Calculated properties

r²SCAN on HSE06 geometries gives B on C's site next to Ga on Si's site in 4H-SiC (P63mc) (4H polytype, charge -1, spin 1/2, on the hexagonal site of Si and the quasi-cubic site of C, about Cs symmetry, nucleus: C with 3 Si at 1.85 to 1.86 Å and 1 Ga at 1.98 Å, 3.28 Å from the atom with the most spin, mean of 2 alike) a site spin magnetisation (Voronoi-cell integration) of 0.055 electrons.
ωB97M-V//r²SCAN+rVV10 with a CCSD(T) cluster correction gives the reaction O-Sb(OEt)2* + H2O + H2O → O-Sb(OH)(OEt)* + EtOH + H2O (co-reactant's ligand exchange; following O-H* + Sb(OEt)3 → O-Sb(OEt)2* + EtOH; the grafted Sb is bonded to one O of the surface) on low-cristobalite SiO₂(101) with 4.9 single silanol groups per square nanometre (1.63 nm² surface cell) (remark: r2SCAN+rVV10 missed its lab check on barriers) an Ea from the adsorbed state of 1.01 eV, a TS energy vs. separated reactants of -0.22 eV, a reverse barrier height with respect to the products in their adsorbed state of 0.23 eV and a max(Ej − Ei) over all states i and later states j of the reaction path, including the desorbed state of 1.54 eV.
ωB97M-V/SMD//B3LYP-D4 predicts that the aqueous cleavage of the Hf-O bond of Hf(OH)3-OZr(OH)3 (a cluster model of doped or mixed HfO2) by water (3 extra explicit H2O, pure water, hydrolysis reaction) (remark: this method missed its lab check; the change with temperature is unreliable; the metal has fewer neighbors than in many solids, so may react far more easily than its film; the metal may hold too few waters; ωB97M-V's barriers on metals are below measured ones; forms with a further bridge, which can be much lower, were left out) has a log₁₀(k_TST/s⁻¹) per bond (pure H₂O, 80 °C) of 4.6 and a log₁₀(k_TST/s⁻¹) per bond (pure H₂O, 160 °C) of 6.0.
HSE gives an In vacancy near the interface of Al₂O₃ on cation-terminated In₀.₅Ga₀.₅As(001) (9.3 Å into the In0.5Ga0.5As from interface 2, the lower cation-terminated (001) face of In0.5Ga0.5As against Al2O3, at a site bonded to 4 As) (remark: one site in one model; the defect moves or rebonds away from this site; this method missed its lab check; includes rebonding) a ΔQ between the relaxed geometries of charge states +3 and +1 of 34.6 amu^½ Å.
RPBE on r²SCAN geometries predicts that migration of the lithium interstitial in HfC (Fm3̄m, no. 225) (remark: not checked against measurements) has a migration energy for three-dimensional diffusion of 1.50 eV and a solution energy at the highest saddle point, relative to bulk Li of 5.14 eV.
r²SCAN+rVV10 predicts that the band of the C-O stretch of CO bonded to Ru (mixed with the C-O stretch of CO bonded to W; 2 modes per cell) at the reacting site after the step W(CO)5* → W(CO)4* + CO* (earlier: W(CO)6 dissociates at its bond to CO) on adsorbate-free Ru(0001) (cell area 1.0 nm²) (remark: not checked against measurements; the product may have lower forms) has an IR intensity per cell with the field normal to the surface of 12 km/mol.
r²SCAN gives vacancy-mediated titanium diffusion in AlMo₃ (Pm3̄n, no. 223) (substitutional on the Mo site, paired with V_Mo) a net Bader charge of the Ti atom in the transition state of 1.06 e, a local magnetic moment on Ti in the transition state of 0 μB, a V_rel (saddle point) of -0.1 Å^3, a minimum Ti-Mo distance at the transition state of 2.47 Å and a minimum Ti-Al distance at the transition state of 2.69 Å.
harmonic transition-state theory on RPBE//rev-vdW-DF2 gives SiH₃N(CH₃)₂* → SiH₂N(CH₃)₂* + H* on Si-terminated C54-TiSi₂(111) with preadsorbed CH₃ at 8.8 nm⁻² (surface cell area 1.36 nm²) (remark: the surface itself rearranges; an adsorbed state may be short-lived; it may split as it lands; the barrier may be far too high, as the path may not begin at the reactant's lowest pose; the layer rearranges into a higher form than its reference, and a lower one may exist; may include a further rebuilding of the surface; may be too fast, as any rise to the separated fragments isn't counted; the reactant is unbound in this method, so this means little) a 200 °C forward rate constant, log10(k/s⁻¹) of -10.3, a 300 °C forward rate constant, log10(k/s⁻¹) of -6.6 and a 400 °C forward rate constant, log10(k/s⁻¹) of -4.0.
PBEsol ΔSCF on r²SCAN+rVV10 geometries predicts that a W atom (in F5W; bonded to 5 F, and to 2 O of the surface) of the adsorbed product of the step WF6 → WF5* + F* on clean (100) surface of MgO (0.71 nm⁻² coverage) (remark: not checked against measurements; the product may have lower forms; less sure, as electrons probably drifted into a level that the hole pulls down; less sure for a transition metal in a compound) has a W 4f7/2 chemical shift referenced to the tungsten atom bonded to 6 F in the free WF₆ molecule of -4.72 eV.
a collision-limit estimate on r²SCAN-D4//PBE0-D3(BJ) gives the gas-phase reaction LaCp2(CF3) → LaCp2 + CF3 (remark: not checked against measurements) a maximum possible log10 k∞ at 200 °C, k∞ in s⁻¹ of -15.5, a maximum possible log10 k∞ at 300 °C, k∞ in s⁻¹ of -9.4 and a maximum possible log10 k∞ at 400 °C, k∞ in s⁻¹ of -5.2.
HSE predicts that a germanium-for-aluminum substitution neighboring an oxygen-for-nitrogen substitution (Ge(Al)–O(N)) in wurtzite AlN (P6₃mc, no. 186) (charge -1, spin 1/2, about C1 symmetry, nucleus: Al with 4 N at 1.88 to 1.90 Å, 5.15 Å from the atom with the most spin) (remark: this charge is never the stable one) has an e²qQ/h of ²⁷Al of 2.11 MHz, an EFG asymmetry parameter η of 0.36, a site spin magnetisation (Voronoi-cell integration) of 0.007 electrons, a local s-channel spin population (PAW-sphere projection) of 0.002 electrons, a p-orbital spin population in the atom's PAW sphere of 0.002 electrons and a Nd↑ − Nd↓ in the atom's PAW sphere of 0.001 electrons.
harmonic transition-state theory on r²SCAN+rVV10//rev-vdW-DF2 gives the reaction Al(C2H5)2(MeCp)* → Al(C2H5)2* + (MeCp)* on Al-terminated D023-ZrAl3(110) (remark: the same calculation in rev-vdW-DF2 missed its lab check on barriers; a reactant or product has no intact minimum) a 200 °C forward rate constant, log10(k/s⁻¹) of 9.4, a 300 °C forward rate constant, log10(k/s⁻¹) of 10.0, a 400 °C forward rate constant, log10(k/s⁻¹) of 10.4 and a log10 of the probability of reaction per surface impingement from the gas at 300 °C of 0.0.
ωB97M-V//r²SCAN+rVV10 gives the reaction SiH4(g) + H* → SiH3* + H2(g) (exchange with a surface group; the molecule's H atom bonds to the surface group's H atom, and the rest of the molecule stays on the surface) at a surface P atom on H-covered InP(001)-2×2 (one H on each dimer, 1.39 nm² cell) (remark: not checked against measurements) an Ea from the adsorbed state of 1.84 eV, a TS energy vs. separated reactants of 1.48 eV, a reverse barrier height with respect to the products in their adsorbed state of 1.56 eV and a max(Ej − Ei) over all states i and later states j of the reaction path, including the desorbed state of 1.84 eV.
r²SCAN on HSE06 geometries gives Ge on In's site next to Mg on In's site in bixbyite In2O3 (Ia-3) (charge +1, spin 1/2, on the In site with 6 O at a mean 2.18 Å and the In site with 6 O at a mean 2.19 Å, about C1 symmetry, nucleus: Ge with 6 O at 1.91 to 1.98 Å, part of the defect, 5.12 Å from the atom with the most spin) (remark: a lower, rearranged state exists) a CQ(⁷³Ge) of -11.0 MHz and a site spin magnetisation (Voronoi-cell integration) of 0.000 electrons.
HSE06-D3//r²SCAN+rVV10 predicts that HBr on clean GaSb(110) (coverage 0.63 per nm², reacted: split into Br (on Ga) and H (on Sb), 1 Br-H bond opened) (remark: the same calculation in r2SCAN+rVV10 missed its lab check; other products may be lower) has an adsorption energy with surface reaction, referenced to the gas-phase molecule (exothermic negative) of -1.17 eV.
GGA-PBEsol predicts that a carbon substitutional neighboring an indium substitutional (C(Ge)–In(Ge)) in diamond-cubic Ge (Fd3̄m, no. 227) (at the experimental lattice parameters, charge state -1, C_3v symmetry) has an average C–Ge bond length (3 bonds of the defect C, 64-site supercell, single k-point) of 2.053 Å.